## Ag3PS4 [Pmn21], Bi substituting for S (site 2 of 3), 1 in 16
MACE-MPA-0 (machine-learned potential) results
substitution energy: 1.33 eV

## RbScO2 (110) [I-42d], 8.4 Å film
DFT-PBEsol results
E_vac − E_VBM: 4.29 eV

## KScTl2I6 [R3], I-site Br (site 1 of 2), 1 in 18
r2SCAN+rVV10 results
substitution energy: -0.56 eV

## WSi4C5 [R3m], neutral W interstitial, 40-atom cell, from the pure elements
DFT (r2SCAN) results
ΔEf: 4.83 eV

## Y2TaPt9 [P4/mmm]
DFT-PBEsol results
cell parameter a: 4.025 angstrom
cell parameter along the c axis: 12.08 angstrom

## ZnWO4 (001) [P21/c], 7.7 Å film
DFT (r2SCAN) results
E_vac − E_VBM: 7.41 eV

## PtCoO2 [R-3m], Co-site Pb, 1 in 7
DFT-PBEsol results
D(E) averaged from about 0.4 eV below to about 0.4 eV above EF: 0.354 states/eV per atom

## ZrPd5Ag2 [I4/mmm]
HSE12s results
D(E) averaged from about 0.4 eV below to about 0.4 eV above EF: 0.293 states/eV per atom

## Gd3YO6 [R-3], N substituting for O (site 2 of 2), 4.17% N
DD-r2SCANH results
remark: doubtful
theoretical largest spacing between adjacent energy levels near the Fermi level: 3.453 eV

## beta-InSe [P63/mmc], C substituting for In, 1 in 16
r2SCAN+rVV10 results
remark: doubtful: the moment doesn't fit the electron count, so bands are partly filled on this k-mesh
net spin magnetic moment per cell: 0.556 μB
maximum local spin moment: 0.103 μB

## Ag4Cu2Al7In [Pm], close pair
vdW-DF-C09 results
remark: doubtful: it includes the strain energy of another functional's geometry
pairwise interaction energy ΔE_int (positive = repulsive): -0.065 eV

## CoPdP [P4/nmm], Ni substituting for Co, 1 in 8
hybrid DFT (HSE06) results
substitution energy: -0.02 eV